First-principles data

Bi₂ZnAlCu₁₂ in P6̄m2 by DFT (r2SCAN) → DOS within ~0.4 eV of EF 0.302 states/eV per atom, mixing enthalpy with respect to P6̄m2 Cu₆AlBi and P6̄m2 Cu₆ZnBi -0.308 meV atom⁻¹
InBSb₂ in P4̄m2, Sn_In, 1 of 8 replaced by PET-OMat-S (machine-learned potential) → energy of substitution 0.39 eV